MoNbTe$_8$V$_2$ [No. 25], neutral H interstitial defect, supercell of 24 atoms; DFT-r2SCAN; N(E) within ~0.4 eV of E$_F$ 0.356 states/eV per atom; spin polarization near E$_F$ 30.89 %; M$_{tot}$ per cell 3.484 Bohr magnetons; maximum spin magnetic moment on a single atom 1.332 Bohr magnetons
Fe$_2$Pd [No. 227], neutral vacant Fe site, supercell of 24 atoms; rMS-RPBEl; N(E) within ~0.4 eV of E$_F$ 0.643 states/eV per atom; spin polarization near E$_F$ -45.35 %; M$_{tot}$ per cell 44.65 Bohr magnetons; maximum spin magnetic moment on a single atom 2.935 Bohr magnetons
Bi$_3$CuLa$_5$ [No. 193], substitutional Ca on the La site (8-fold site), 1 of 20 replaced; DFT-r2SCAN (remark: doubtful: the cells may differ in a second way, such as a distortion that only some of them made, so their differences needn't come from the stated change); N(E) within ~0.4 eV of E$_F$ 0.951 states/eV per atom
Nb$_3$Te$_4$ [No. 176]; DFT-HSE06; N(E) within ~0.4 eV of E$_F$ 0.282 states/eV per atom
Ti10Ge3Si3 [P-62m], neutral Ge vacancy, 32-atom cell; DFT-HSE06; N(E) within ~0.4 eV of E$_F$ 0.527 states/eV per atom
FeGaV$_2$ [No. 40], neutral antisite vanadium on the Ga sublattice, supercell of 32 atoms; HSEsol; N(E) within ~0.4 eV of E$_F$ 0.471 states/eV per atom
Zr2CuP [Amm2], Ag substituting for Cu, 1 in 7; DFT-PBEsol (remark: doubtful: it relaxed to a cell whose proportions differ from the given one's by over 8%); N(E) within ~0.4 eV of E$_F$ 0.637 states/eV per atom
Ca2Pt3NiSi4 [P-4m2], neutral Si vacancy (site 3 of 3), 30-atom cell; DFT-r2SCAN; N(E) within ~0.4 eV of E$_F$ 0.432 states/eV per atom